Calculations on a Si atom (bonded to 4 O at 1.57 to 1.77 Å; 2.7 Å from the defect's centre; 5.1 Å into the amorphous SiO2 from the interface) at an O vacancy with added H (charge +3; 4.6 Å into the amorphous SiO2 from the interface) in a stack of SiO₂ on InGaZnO₄ (both amorphous, model 2) with HSE06 ΔSCF (remark: atoms' shifts narrowly missed their lab check; one small model of the interface; includes a wider rearrangement of the stack; atoms move off their sites; the passivant doesn't stay bonded at the defect; the frozen core made Si's shifts 12% too large in test molecules) yield a Si 2p core-level shift (CLS) referenced to the same atom in the defect-free cell of 2.29 eV.

Calculations on a Nb atom occupying a Zn lattice site in rhombohedral ZnInGaO₄ (R3m, #160) (ordered model, charge +3, no free-carrier scattering, 1e20 defects/cm³) with PBEsol (partly with r2SCAN force constants) + T-matrix and Boltzmann transport (remark: the same calculation in r2SCAN missed its lab check on dopants that give free carriers; the real, disordered material conducts heat much less well) yield an average phonon-defect scattering rate at 1 THz due to the mass difference only of 0.020 ns⁻¹ and an average phonon-defect scattering rate at 1.5 THz due to the mass difference only of 0.13 ns⁻¹.

With harmonic transition-state theory on r2SCAN+rVV10//rev-vdW-DF2, we obtain for Cl transfer to the surface (SiH₃Cl* → SiH₃* + Cl*) on the Si-terminated (112) slab of tetragonal WSi₂ with a preadsorbed Br layer of 6.4 atoms nm⁻² (1.24 nm² cell) (remark: the same calculation in rev-vdW-DF2 missed its lab check on clean surfaces' barriers; the surface itself rearranges; the layer has a lower arrangement that the search missed; the layer rearranges into a higher form than its reference, and a lower one may exist) a log10 of the forward rate constant in s⁻¹ at 200 °C of -7.5, a log10 of the forward rate constant in s⁻¹ at 300 °C of -4.1 and a log10 of the forward rate constant in s⁻¹ at 400 °C of -1.8.

Calculations on a bilayer of HfSSe (S-Hf-Se from the bottom) on HfSSe (Se-Hf-S from the bottom) in AcB BaC stacking (sites lettered from the bottom, anions in capitals) with HSE06-D3(BJ) on r2SCAN+rVV10 geometries (remark: not checked against measurements; sensitive to the layer spacing, which this method didn't relax) yield an E − E(AcB CbA) of 87.32 meV per unit cell.

Calculations on a 4-atom Fe cluster on bare Si(100), with buckled dimers (p(2×2)) (lowest form found, unreacted with the surface) with r2SCAN+rVV10 (remark: this method missed its lab check; an atom lies within the surface; may include a change of the surface itself; the lowest form lies wholly beneath the top layer; includes a change of depth between the clusters; the intact adatom is only metastable; rests on an intact structure that is metastable against reacting with the surface; its magnetic state differs between methods; the flat form isn't level) yield a reaction energy for cluster(N) → cluster(N−1) + isolated adatom, all adsorbed of 0.57 eV.

With HISS, we obtain for Sn on Hf's site next to Ta on Hf's site in monoclinic HfO2 (P21/c) (net spin 1 μB at charge 0 and 0 μB at charge -1) (remark: one charge is never the lowest (negative U); such values missed their lab check) a 0 K emission peak width (FWHM) for capture of a CBM electron by the 0 charge state of 0.54 eV.

With r²SCAN, we obtain for a Ga atom (bonded to 4 O; 3.96 Å from the defect) at interstitial H (charge +1; as a hydroxyl; nearest metals Ga at 2.4 Å, In at 2.6 Å, In at 2.7 Å, In at 3.0 Å and Ga at 3.1 Å) in a-In-Ga-O (cation ratio In:Ga = 1:2) (remark: not checked against measurements; a learned potential made the glass; without the cell's charged background, about 0.2 eV higher per unit of positive charge; with the core hole its sign may differ) an initial-state Ga 1s core-level binding energy shift relative to the Ga average in the defect-free film of -0.03 eV and an initial-state Ga 1s core-level binding energy shift relative to the same atom in the defect-free structure of 0.13 eV.

With ωB97M-V//ωB97X-D3(BJ), we obtain for the gas-phase dissociation TaO(OH)(OtBu)2⁻ (in loosely held pieces) → TaO(OH)(OtBu) + OtBu⁻ (remark: not checked against measurements; the ion is at best metastable) a ΔE of dissociation at 0 K of 3.34 eV.

With HISS, we obtain for V_O + H near the interface of a-HfO₂ on a-Al₂O₃ (5.0 Å into the amorphous Al2O3 from interface 1) (remark: one site in one model; the passivant doesn't stay bonded at the defect; includes a wider rearrangement of the stack; an unsure charge correction; its depth differs with its charge; the same calculation in HSE06 missed its lab check) a trap energy E_T − E_V for the +3/+1 transition, with respect to the a-HfO₂ valence band of 3.85 eV.

Calculations on an O atom (bonded to 2 Si and Ti of the surface) of reacted Mo(CO)6 (split into C6MoO5 (on Si and Ti) and O (on Si and Ti)) on bare C54-TiSi2(001) (coverage 0.64 per nm²) with RPBE ΔSCF on r2SCAN+rVV10 geometries (remark: its lab check passed, but had no case like this; the thin slab distorts; the surface is metastable, as it has a lower form; other products may be lower) yield an O 1s binding energy (referenced to the Fermi level, calibrated to one measured line) of 531.36 eV.

With HSE06 ΔSCF on r2SCAN geometries, we obtain for an O atom (of a hydroxyl; neighbours Zn at 2.04 Å (which has 4 O), Zn at 2.05 Å (4 O), In at 2.21 Å (6 O); H at 1.005 Å; 1.01 Å from the defect) at interstitial H (charge +1; as a hydroxyl; nearest metals Zn at 2.3 Å, Zn at 2.4 Å, In at 2.7 Å, Zn at 2.9 Å and Zn at 3.2 Å) in a-In-Zn-O (cation ratio In:Zn = 1:3) (remark: a learned potential made the glass; includes a lasting rearrangement of the glass; without the cell's charged background, about 0.2 eV higher per unit of positive charge) an O 1s chemical shift in binding energy, referenced to the average of all O sites in the defect-free film of 1.29 eV.

Calculations on the etch step H(g) → H (on the site's own Si), with the surface's N-Si parted (the first reaction of H• near the Si-N back bond (to *NH) of (*N)2(*NH)SiF) on β-Si₃N₄(0001) slab covered with 6.0 F/nm² and 6.0 NH/nm² (1.50 nm² cell) with HSE06-D3(BJ)//r2SCAN+rVV10 (remark: this method missed its lab check on barriers; a lower path may exist; another bond may react more easily; semilocal DFT tends to lower or remove radicals' barriers; the saddle may be that of another motion) yield an E_act (adsorbed reactants → TS) of 1.67 eV, a transition-state energy relative to the separated reactants of 1.64 eV, a back-reaction barrier of 0.29 eV and an overall E_a (max. rise from any state to a later state) of 1.67 eV.

Calculations on Co on Rh's site at the antiphase boundary on (110) in RhAl (Pm-3m) (with a shift of 1/2[1-11], after sliding sideways from the ideal structure) with PBEsol on r2SCAN geometries (remark: not checked against measurements; this method finds another magnetic state) yield a segregation energy at the site closest to the fault plane (negative = bound) of 0.088 eV and an E_seg at the most stable site near the fault, negative for binding of 0.030 eV.

With r2SCAN with semicore states, we obtain for an In atom (bonded to 6 O at 2.08 to 2.31 Å) in amorphous In-Ga-Zn oxide (In:Ga:Zn = 4:1:1) (defect-free, quenched sample 7) (remark: such values missed their lab check, which had only other elements; a learned potential made the glass) a nuclear quadrupole interaction constant C_Q(¹¹⁵In) of -237 MHz.

With ωB97X-D3(BJ), we obtain for the reaction of Ni(dmap)2 with CH₃ in the gas phase to form Ni(CH₃N(CH₃)CH₂CH(CH₂)O)(dmap) + CH₄ (dmap: 1-dimethylamino-2-propoxide) a ΔS‡ (298 K, 1 bar, doublet path, vs. separated reactants) of -129.7 J/(mol K) and a ZPE(TS) − ΣZPE(isolated reactants) for the doublet path of -3.9 kJ mol⁻¹.

With PBEsol on rescaled r2SCAN geometries, we obtain for the Mn_Rh-O_i pair in cubic Rh (Fm3̄m, #225) (108-site supercell, 3.18 Å apart, sharing 2 host neighbours, O beside 4 Rh) (remark: not checked against measurements) a pair binding energy (positive when binding is favorable) of -0.018 eV.

Calculations on an ordered alloy with gallium at a site fraction x = 1/16 on the ruthenium sublattice of Ru (P6₃/mmc, #194) (neutral Ru15Ga cell of symmetry P-6m2, in tension along [0001], other stresses relaxed) with RPBE (remark: not checked against measurements; earlier instabilities weren't tested; the pure host has one before its peak) yield a theoretical tensile strength, taken at the first true-stress peak of 28.5 GPa, an engineering strain corresponding to the ideal tensile strength of 12.5 % and a solute-induced relative change in the host's ideal strength in tension of -28.6 %.

Calculations on the gas-phase process WCl₅·py + e⁻ → WCl₅⁻ + py⁺ + e⁻ (py: pyridine) with B2GP-PLYP-D3(BJ)//ωB97X-D3(BJ) (remark: not checked against measurements) yield an E_th (thermochemical, 0 K) of 7.30 eV.

Calculations on an O atom (of a hydroxyl; neighbours Ga at 1.93 Å (which has 4 O), Zn at 2.09 Å (4 O); H at 0.971 Å; 0.97 Å from the defect) at interstitial H (charge +1; as a hydroxyl; nearest metals Ga at 2.5 Å, Zn at 2.6 Å, In at 3.0 Å, Zn at 3.0 Å and Zn at 3.1 Å) in amorphous In-Ga-Zn oxide (In:Ga:Zn = 1:3:6) (1 eV broadening, energy scale calibrated to ZnO's measured peak) with LAK with a full core hole on r2SCAN geometries (remark: not checked against measurements; a learned potential made the glass) yield an O K-edge XAS cross section at the maximum of the sole peak of 1.91 Mb.

With r2SCAN+rVV10, we obtain for the reaction Sc(NH2)3* → Sc vacancy + Sc(NH2)3(g) at a top Sc atom (originally bonded to 5 F) on ScF₃(100) at its fivefold site (1.62 nm² cell) (remark: not checked against measurements; a state may be metastable; includes a rearrangement of the surface; the vacancy's form may be peculiar to r2SCAN+rVV10) a desorption energy of the volatile etch product of 5.82 eV.

With r2SCAN on r2SCAN+rVV10 geometries, we obtain for a C atom (bonded to 3 H and C; one of 4 alike) of intact adsorbed SiH3(NiPr2) on hydroxylated (1̄11) face of monoclinic-phase ZrO₂ bearing 4.5 bridging OH groups per square nanometer (coverage 0.75 per nm²) (remark: a bond of the surface opens) a C Bader charge (ground state) of 0.06 e, a final-state partial charge on C from Bader analysis, including the charge of the core hole of -1.08 e, a change in adsorbate Bader electron population from the ground state to the core-hole state (overestimates electron transfer) of 0.13 and a CLS_max − CLS_min for C 1s over like atoms (initial state) of 0.44 eV.

Calculations on a freestanding nanowire (growth direction [100], diameter 1.05 nm) of tetragonal Al₃Hf (I4/mmm, #139) (D022 structure, 20 atoms per repeat, as Al15Hf5, 300 K, current along the wire) with PBEsol on rescaled r2SCAN geometries (remark: not checked against measurements; partly reconstructed from the ideal cut) yield a G_ball of 7.06 G₀, a ballistic conductance per unit cross-sectional area of 0.632 ×10¹⁵ S/m², a ballistic conductance per unit area relative to bulk of 1.21 and a (σ/τ)/(σ/τ)_bulk at equal constant τ of 0.823.

With r2SCAN + T-matrix and Boltzmann transport, we obtain for a S atom occupying a Sb lattice site in cubic AlSb (charge +1, no free-carrier scattering, 1e20 defects/cm³) (remark: this method missed its lab check on dopants that give free carriers) an average phonon-defect scattering rate at 0.5 THz due to the mass difference only of 0.035 ns⁻¹, an average phonon-defect scattering rate at 1 THz due to the mass difference only of 0.58 ns⁻¹, an average phonon-defect scattering rate at 1.5 THz due to the mass difference only of 3.7 ns⁻¹, an average phonon-defect scattering rate at 2 THz due to the mass difference only of 15 ns⁻¹ and an average phonon-defect scattering rate at 3 THz due to the mass difference only of 75 ns⁻¹.

With r2SCAN on HSE06 geometries, we obtain for a Be atom occupying a Si lattice site complexed with an interstitial F atom in 4H-SiC (4H polytype, charge 0, spin 1/2, on the hexagonal site of Si, about Cs symmetry, nucleus: Si with 4 C at 1.84 to 1.89 Å, 1.84 Å from the atom with the most spin) (remark: the isotropic part lacks core polarization) an isotropic HFCC of ²⁹Si of 28.3 MHz and a b(²⁹Si) (A∥ = a + 2b) of 0.94 MHz.